BiAuSCl2 (Cmcm); r2SCAN+D3; magnetic moment per atom: 0.00 μB/atom
K2HfCl6 (P321, No. 150); r²SCAN; magnetic moment per atom: 0.00 μB/atom
MnNi2N (Pbcm, No. 57); r2SCAN+rVV10; magnetic moment per atom: 0.31 μB/atom
NbO2I (Pnma, No. 62); GGA-PBE; magnetic moment per atom: 0.00 μB/atom
AlCrF5 (C2/c, No. 15); r2SCAN+U (remark: the magnetic order is undecided); magnetic moment per atom: 0.57 μB/atom
CuFeF6 (R-3); r²SCAN; magnetic moment per atom: 0.88 μB/atom
W2O5F (P4/mmm); GGA-PBE; magnetic moment per atom: 0.00 μB/atom
Ti2ZnIn (Fm-3m, No. 225); r²SCAN (remark: the magnetic order is undecided); magnetic moment per atom: 0.24 μB/atom